monoclinic Y2NiCoO6 in P21/c / r2SCAN+U / shear modulus 80.3 GPa / Young's modulus 212 GPa / Poisson ratio 0.32 / density 6.09 g/cm³ / hydrostatic bulk modulus 192 GPa / universal anisotropy index 0.29